* the reaction MoF* + H* → Mo* + HF* on Mo(110): harmonic transition-state theory on optB88-vdW//rev-vdW-DF2 (remark: the same calculation in rev-vdW-DF2 missed its lab check on barriers; the saddle is only one stage's, and another may be higher; DFT didn't follow the whole path) log10 of the forward rate constant in s⁻¹ at 200 °C, per site at unit coverages -7.0, log10 of the forward rate constant in s⁻¹ at 300 °C, per site at unit coverages -3.3, log10 of the forward rate constant in s⁻¹ at 400 °C, per site at unit coverages -0.8, log10 of the reverse rate constant in s⁻¹ at 300 °C, per site at unit coverages 12.4
* splitting of the Ge-Ge bond by aqueous F⁻ in the GeHF2-GeH3 cluster representing germanium, 3 further explicit waters, etchant at 1 mol/L, associative path: LC-ωPBE-D3(BJ)/SMD//B3LYP-D4 (remark: this method missed its lab check; no saddle was found, so a constrained structure stands in for it; in ωB97M-V/SMD it lies below a neighboring minimum, so is no barrier from that side) activation free energy from the separated reactants to the first transition state (Ge–F bond formation) at 25 °C 35.6 kJ/mol
* reaction TiCp(NH)Cl* → Ti(HCl)CpN* on N/Ti-terminated TiN(100): r²SCAN+rVV10//rev-vdW-DF2 (remark: the same calculation in rev-vdW-DF2 missed its lab check; probably too high; only an estimate, as no saddle converged; the top lies below the separated reactants or products) activation energy (Ea) relative to the adsorbed reactant state 3.13 eV
* wurtzite CoO(0001) with 5.7 bridging OH per nm² (a model of native cobalt oxide), MoCl5 adsorbed on a full inhibitor layer of butanethiol (bound by BuSH + OH* → C4H9S* + H2O; 5.7 per nm²), 1.40 nm² cell: transition-state theory on rev-vdW-DF2//r²SCAN+rVV10 (remark: not checked against measurements; this method nearly closes the oxide's gap; with estimated vibrations) Arrhenius activation energy for molecular desorption (400 °C) 0.57 eV, base-10 logarithm of the rate constant for desorption of the intact molecule in s⁻¹ at 250 °C 11.0, base-10 logarithm of the rate constant for desorption of the intact molecule in s⁻¹ at 400 °C 12.3, base-10 logarithm of the rate constant for desorption of the intact molecule in s⁻¹ at 550 °C 13.0
* indium gallium oxide (amorphous, 3 In per 1 Ga), In atom (bonded to 6 O; 3.87 Å from the defect) at interstitial H (charge -1; as H on metal; nearest metals In at 1.8 Å, In at 1.9 Å, Ga at 3.1 Å, In at 3.2 Å and In at 3.4 Å): HSE06 on r²SCAN geometries (remark: such values missed their lab check, which had only other elements; a learned potential made the glass; usually not the lowest form at this charge; includes a lasting rearrangement of the glass) C_Q (e²qQ/h) of ¹¹⁵In -103 MHz
* CH3C(CH2)NCCHN* → CH3C(CH)NCCHN* + H* on Co/Si-terminated CoSi(100): r²SCAN+rVV10//rev-vdW-DF2 (remark: not checked against measurements; the slab's lower magnetic state isn't used) ΔE_rxn (species adsorbed separately) 0.60 eV
* titanium ad-atom on a free-standing single sheet of hexagonal BN: r²SCAN+rVV10 + spin-orbit coupling (remark: the electrons may not be bound; such values missed their lab check) (0/−1) thermodynamic transition level above the valence band edge 5.35 eV, (0/-1) charge transition level relative to the vacuum level -0.69 eV
* cyclo-C(CH2CH3)CH2CH2CH2CH adsorbed on Rh(111): optB88-vdW//rev-vdW-DF2 (remark: the same calculation in rev-vdW-DF2 missed its lab check) adsorption energy ΔE_ads (exothermic negative) -1.43 eV, formation energy with CH4(g) and H2(g) as reference states 4.45 eV
* wurtzite aluminum nitride (P63mc, No. 186), Sn incorporated on the Al sublattice (SnAl), charge -1, no free-carrier scattering, 1e20 defects/cm³: PBEsol (partly with r²SCAN force constants) + T-matrix and Boltzmann transport (remark: the same calculation in r2SCAN missed its lab check on dopants that give free carriers; the defect's scattering is probably a little low) mode-averaged phonon-defect scattering rate at 2 THz with only the interatomic force constants (IFCs) perturbed 6.1 ns⁻¹, mode-averaged phonon-defect scattering rate at 3 THz with only the interatomic force constants (IFCs) perturbed 150 ns⁻¹, mode-averaged phonon-defect scattering rate at 4 THz with only the interatomic force constants (IFCs) perturbed 240 ns⁻¹, mode-averaged phonon-defect scattering rate at 6 THz with only the interatomic force constants (IFCs) perturbed 92 ns⁻¹, mode-averaged phonon-defect scattering rate at 8 THz with only the interatomic force constants (IFCs) perturbed 120 ns⁻¹, mode-averaged phonon-defect scattering rate at 12 THz with only the interatomic force constants (IFCs) perturbed 110 ns⁻¹
* non-crystalline Al2O3 with 7.2 surface OH groups per square nanometer, reaction O-H* + Ru(EtCp)2 → O-Ru(EtCp)* + EtCpH (Ru(EtCp)2 = bis(ethylcyclopentadienyl)ruthenium) at a full inhibitor layer of butylphosphonic acid (bound by BuPO3H2 + OH* → PC4H10O3* + H2O; 5.4 per nm²), 1.11 nm² cell, gas at 10 Pa: transition-state theory on rev-vdW-DF2//r²SCAN+rVV10 (remark: not checked against measurements; from a constrained structure, not a true saddle; one patch of a glass that a learned potential made; the final products' energy is unknown; the reference layer relaxed to a lower form; the slab has a lower form; with estimated vibrations) log₁₀ of the net reaction rate per surface site (s⁻¹) at 150 °C, side reactions ignored -146.9, log₁₀ of the net reaction rate per surface site (s⁻¹) at 250 °C, side reactions ignored -119.3, log₁₀ of the net reaction rate per surface site (s⁻¹) at 350 °C, side reactions ignored -100.5
* hydroxylated m-ZrO2(-111) with 4.5 bridging OH/nm², reaction O-H* + Hf(NMe2)4 → O-Hf(NMe2)3* + HNMe2 (Hf(NMe2)4 = tetrakis(dimethylamido)hafnium) at a full inhibitor layer of acetylacetone (enol) (bound by Hacac + OH* → C5H7O2* + H2O; 3.0 per nm²), 1.33 nm² cell, gas at 10 Pa: transition-state theory on ωB97M-V//r²SCAN+rVV10 (remark: not checked against measurements; a higher saddle may lie on the way; an unconfirmed saddle; with estimated vibrations) Arrhenius activation energy at 250 °C, relative to the adsorbed state 2.57 eV, log10[k(250 °C)/s⁻¹] for the adsorbed precursor state reacting -17.7, log10 of the backward rate constant (s⁻¹) at 250 °C 12.3, log10 of the reaction probability per surface collision at 250 °C -31.2
* HfZrO4 (P-1), Y on Hf's site, an ordered alloy: r²SCAN dNN(Y–O) at q = +1 2.17 angstrom, Δr(Y) from the lattice site, q = +1 0.16 angstrom, dNN(Y–O) at q = 0 2.16 angstrom, Δr(Y) from the lattice site, q = 0 0.07 angstrom
* methyl-functionalized amorphous SiO2 (model of SiOCH) with 2.8 Si-CH3/nm² and 1.4 OH/nm², reaction O-H* + Ti(NMe2)4 → O-Ti(NMe2)3* + HNMe2 (Ti(NMe2)4 = tetrakis(dimethylamido)titanium), 1.45 nm² cell, gas at 10 Pa: transition-state theory on HSE06-D3(BJ)//r²SCAN+rVV10 (remark: r2SCAN+rVV10 missed its lab check on sticking probabilities; an upper limit; no saddle was found; one patch of a glass that a learned potential made; the slab may have a lower form) log10 of the reaction probability per surface collision at 250 °C 0.0
* an adlayer of CH3O on Ir(211), 1.09 nm² cell: r²SCAN+rVV10//rev-vdW-DF2 (remark: the surface itself rearranges) Ē_f per adsorbate (θ = 12.8 nm⁻², zero of energy: CH4(g), H2O(g), H2(g)) 1.62 eV
* gaseous YCp2(OH): PBE0-D3(BJ) minimum Y-C distance from the central atom to a ligand 2.633 angstrom, r_max(Y–C), central atom to ligand 2.657 angstrom, d(Y-O), centre to ligand 2.019 angstrom, IAO atomic charge at the Y center 1.32 e, central-atom Y charge from Bader charge analysis 2.06 e
* isolated neutral Ar–Xe diatomic system, lowest electronic state found, relative to the separate atoms: scalar-relativistic CCSD(T) (remark: the same calculation in r2SCAN missed its lab check on noble gases' repulsion below 80 eV) interaction energy at a separation of 1.5 Å 36.42 eV, interaction energy at a separation of 1.6 Å 27.53 eV, interaction energy at a separation of 1.8 Å 15.97 eV, interaction energy at a separation of 2 Å 9.107 eV, interaction energy at a separation of 2.2 Å 5.070 eV, interaction energy at a separation of 2.4 Å 2.750 eV